ZrWNb₂ (Fm3̄m)
functional: MACE-MPA-0 (machine-learned potential)
elastic constant C11: 221.2 GPa
elastic constant C12: 113.7 GPa
elastic constant C44: -4.57 GPa

SrSbO₃ (R3̄)
functional: PBEsol
remark: doubtful: the cell is unstable against strain in DFT
elastic constant C11: 216.8 GPa
elastic constant C12: 120.8 GPa
elastic constant C13: 83.37 GPa
elastic constant C33: 181.4 GPa
elastic constant C44: -1.36 GPa

MgSn2S2Se (I4/mmm)
functional: PBEsol
remark: doubtful: the cell is unstable against strain in DFT
elastic constant C11: 101.9 GPa
elastic constant C12: 53.99 GPa
elastic constant C13: 23.07 GPa
elastic constant C33: 105.1 GPa
elastic constant C44: -26.71 GPa

ScPd2Zn2 (P-3m1)
functional: PBEsol
remark: doubtful: the cell is unstable against strain in DFT
elastic constant C11: 155.4 GPa
elastic constant C12: 94.76 GPa
elastic constant C13: 72.05 GPa
elastic constant C33: 228.2 GPa
elastic constant C44: -14.48 GPa

ScNbSn (P4/nmm)
functional: HSE06
remark: doubtful: the cell is unstable against strain in DFT
elastic constant C11: 88.99 GPa
elastic constant C12: 144.7 GPa
elastic constant C13: 72.03 GPa
elastic constant C33: 202.9 GPa
elastic constant C44: 44.59 GPa

AgScS₂ (P4̄m2)
functional: MACE-MPA-0+D3(BJ) (machine-learned potential)
elastic constant C11: 84.51 GPa
elastic constant C12: 49.67 GPa
elastic constant C13: 53.56 GPa
elastic constant C33: 54.61 GPa
elastic constant C44: -27.13 GPa

LiAgS (F4̄3m)
functional: MACE-MPA-0 (machine-learned potential)
remark: doubtful: the cell is unstable against strain in DFT
elastic constant C11: 35.17 GPa
elastic constant C12: 55.94 GPa
elastic constant C44: -21.97 GPa

Ti₃Zn₂Ga (P3̄m1)
functional: PBEsol
remark: doubtful: the cell is unstable against strain in DFT
elastic constant C11: 225.0 GPa
elastic constant C12: 101.0 GPa
elastic constant C13: 58.40 GPa
elastic constant C33: 265.1 GPa
elastic constant C44: 23.59 GPa